Calculated properties

the study of adsorption in HSE06+D4 (starting from r2SCAN's structures) run on BeTe in F-43m, (110) surface finished: sulfur adsorption energy E_ads at the HSE06-D4 level = 0.10 eV
r2SCAN+rVV10 run on AlGeO3 in #162 finished: ΔHf = -2.51 eV atom⁻¹
r²SCAN run on CuIrGd in #74 finished: volumetric mass density = 13.30 g/cm3, formation energy ΔEcp relative to the most competing phases = -4 meV atom⁻¹, cohesive energy per atom = 5.57 eV atom⁻¹, density of states at the Fermi level = 0.47 per eV per atom
r²SCAN run on VBiSr2O6(221) in #36 finished: surface energy per unit area = 0.67 J/m2
r²SCAN run on Tc2WZr in #225 finished: net magnetization = 0.00 μB per atom
r²SCAN run on Zn2HgMgS4 in #82 finished: ΔHf = -0.95 eV atom⁻¹
HSE06 run on Ta4Sr5O15 in #164 finished: theoretical direct band gap = 4.61 eV, volumetric mass density = 7.27 g/cm3, formation energy ΔEcp relative to the most competing phases = 15 meV atom⁻¹ [experiment: band gap 4.75 eV (hexagonal, powder)]
r²SCAN run on GaTi2Ge3(115) in #38 finished: surface energy per unit area = 1.38 J/m2